| Crystal | Space group | Theory | Result |
|---|---|---|---|
| BaAgPoF | P4/nmm, no. 129 | r²SCAN + spin-orbit coupling | VB spin splitting 0.00 meV; VB spin-splitting coefficient α 0.00 eV Å; magnitude of the conduction-band spin splitting 0.00 meV; CB spin-splitting coefficient α 0.00 eV Å |
| gallium iodate | P6_3, no. 173 | r²SCAN + spin-orbit coupling | VB spin splitting 2 meV; magnitude of the conduction-band spin splitting 8 meV; CB spin-splitting coefficient α 0.17 eV Å |
| C12H16CdK2N12O16 | C2/m, no. 12 | r²SCAN + spin-orbit coupling | VB spin splitting 0.00 meV; VB spin-splitting coefficient α 0.00 eV Å; magnitude of the conduction-band spin splitting 0.00 meV; CB spin-splitting coefficient α 0.00 eV Å |
| Y3AgGeS7 | P63 | r²SCAN + spin-orbit coupling | VB spin splitting 4 meV; magnitude of the conduction-band spin splitting 1 meV |
| silver(I) fluoride | P6_3/mmc, no. 194 | r²SCAN + spin-orbit coupling | VB spin splitting 0.00 meV; VB spin-splitting coefficient α 0.00 eV Å; magnitude of the conduction-band spin splitting 0.00 meV; CB spin-splitting coefficient α 0.00 eV Å |
| Ti2Pt2SnGe | Pm, no. 6 | r²SCAN + spin-orbit coupling | VB spin splitting 0.00 meV; magnitude of the conduction-band spin splitting 0.00 meV |
| C14H11NO4S | P-1 | r²SCAN + spin-orbit coupling | VB spin splitting 0.00 meV; VB spin-splitting coefficient α 0.00 eV Å; magnitude of the conduction-band spin splitting 0.00 meV; CB spin-splitting coefficient α 0.00 eV Å |
| bismuth pyrotitanate | C2/m, no. 12 | r²SCAN + spin-orbit coupling | VB spin splitting 0.00 meV; VB spin-splitting coefficient α 0.00 eV Å; magnitude of the conduction-band spin splitting 0.00 meV; CB spin-splitting coefficient α 0.00 eV Å |
| FrScPo2 | P6_3/mmc, no. 194 | r²SCAN + spin-orbit coupling | VB spin splitting 0.00 meV; VB spin-splitting coefficient α 0.00 eV Å; magnitude of the conduction-band spin splitting 0.00 meV; CB spin-splitting coefficient α 0.00 eV Å |
| Sr7Ag2Al6F34 | C2/m, no. 12 | r²SCAN + spin-orbit coupling | VB spin splitting 0.00 meV; VB spin-splitting coefficient α 0.00 eV Å; magnitude of the conduction-band spin splitting 0.00 meV; CB spin-splitting coefficient α 0.00 eV Å |
| Ca2Al(OH)6Br·2H2O | P-1, no. 2 | r²SCAN + spin-orbit coupling | VB spin splitting 0.00 meV; VB spin-splitting coefficient α 0.00 eV Å; magnitude of the conduction-band spin splitting 0.00 meV; CB spin-splitting coefficient α 0.00 eV Å |
| Sr2Sn(OH)8 | P2_1/c, no. 14 | r²SCAN + spin-orbit coupling | VB spin splitting 0.00 meV; VB spin-splitting coefficient α 0.00 eV Å; magnitude of the conduction-band spin splitting 0.00 meV; CB spin-splitting coefficient α 0.00 eV Å |
| Sn3(P2O7)2 | P2_1/c, no. 14 | r²SCAN + spin-orbit coupling | VB spin splitting 0.00 meV; VB spin-splitting coefficient α 0.00 eV Å; magnitude of the conduction-band spin splitting 0.00 meV; CB spin-splitting coefficient α 0.00 eV Å |
| K2SbB3O8 | P2_1/c, no. 14 | r²SCAN + spin-orbit coupling | VB spin splitting 0.00 meV; VB spin-splitting coefficient α 0.00 eV Å; magnitude of the conduction-band spin splitting 0.00 meV; CB spin-splitting coefficient α 0.00 eV Å |
| SrAu2SnS4 | I222, no. 23 | r²SCAN + spin-orbit coupling | VB spin splitting 19 meV; VB spin-splitting coefficient α 0.20 eV Å; magnitude of the conduction-band spin splitting 7 meV; CB spin-splitting coefficient α 0.27 eV Å |
| Sc3OCl7 | P3m1, no. 156 | r²SCAN + spin-orbit coupling | VB spin splitting 0.00 meV; magnitude of the conduction-band spin splitting 0.00 meV |
| LiTl2ScCl6 | Fm-3m | r²SCAN + spin-orbit coupling | VB spin splitting 0.00 meV; VB spin-splitting coefficient α 0.00 eV Å; conduction-band split-off energy 0.030 eV; magnitude of the conduction-band spin splitting 0.00 meV; CB spin-splitting coefficient α 0.00 eV Å |
| Ba4Cu2O7 | P2_1/c, no. 14 | r²SCAN + spin-orbit coupling | VB spin splitting 0.00 meV; VB spin-splitting coefficient α 0.00 eV Å; magnitude of the conduction-band spin splitting 0.00 meV; CB spin-splitting coefficient α 0.00 eV Å |
| KSbS2 | C2/c, no. 15 | r²SCAN + spin-orbit coupling | VB spin splitting 0.00 meV; VB spin-splitting coefficient α 0.00 eV Å; magnitude of the conduction-band spin splitting 0.00 meV; CB spin-splitting coefficient α 0.00 eV Å |
| AuSbF6 | P-1 | r²SCAN + spin-orbit coupling | VB spin splitting 0.00 meV; VB spin-splitting coefficient α 0.00 eV Å; magnitude of the conduction-band spin splitting 0.00 meV; CB spin-splitting coefficient α 0.00 eV Å |
| yttrium indium oxide | P6_3/mmc, no. 194 | r²SCAN + spin-orbit coupling | VB spin splitting 0.00 meV; VB spin-splitting coefficient α 0.00 eV Å; magnitude of the conduction-band spin splitting 0.00 meV; CB spin-splitting coefficient α 0.00 eV Å |
| Ba2PAt | R-3m | r²SCAN + spin-orbit coupling | VB spin splitting 0.00 meV; VB spin-splitting coefficient α 0.00 eV Å; magnitude of the conduction-band spin splitting 0.00 meV; CB spin-splitting coefficient α 0.00 eV Å |
| BaCaZr8(PO4)12 | P-1 | r²SCAN + spin-orbit coupling | VB spin splitting 0.00 meV; VB spin-splitting coefficient α 0.00 eV Å; magnitude of the conduction-band spin splitting 0.00 meV; CB spin-splitting coefficient α 0.00 eV Å |
| BaMgS2 | Pmmn, no. 59 | r²SCAN + spin-orbit coupling | VB spin splitting 0.00 meV; VB spin-splitting coefficient α 0.00 eV Å; magnitude of the conduction-band spin splitting 0.00 meV; CB spin-splitting coefficient α 0.00 eV Å |